First-principles data

Compound & Method & Remark & Result \\
\hline
Sc(0001) on WSi2(001) (molybdenum disilicide structure) & r²SCAN+rVV10 & this method failed its lab check & interfacial work of separation 4.09 J/m^2; work of adhesion (capped at twice the metal surface energy) 3.00 J/m^2; equilibrium wetting angle θ$_{eq}$ 0 deg \\
Mo2S3 on AlGaN2(000-1) & r²SCAN with HSE06 band edges & this method failed its lab check & Schottky barrier Φ$_n$ 2.81 eV; Schottky barrier Φ$_p$ 1.37 eV \\
cubic FeSi(100) with a cubic HfN(100) overlayer & r²SCAN+rVV10 & - & shortest interatomic distance across the interface 2.06 angstrom; interface dipole Δ -1.75 eV \\
tetragonal WB(001) on top of half-Heusler LiAlGe(110) & r²SCAN+rVV10 with HSE06 band edges & this method failed a lab check: a barrier's change between two metals on one substrate & Schottky barrier Φ$_n$ 0.17 eV; Schottky barrier Φ$_p$ 0.16 eV \\